{"formula": "ordered In₀.₈₇₅Ga₀.₁₂₅Te₀.₂₅Se₀.₇₅", "sg": "P3m1, #156", "case": "V_In⁰ defect (site 6 of 7), 48-atom cell, from the pure elements", "xc": "PBEsol+D3(BJ)", "remark": "doubtful: it includes the strain energy of another functional's geometry", "energy of formation [eV]": 2.5}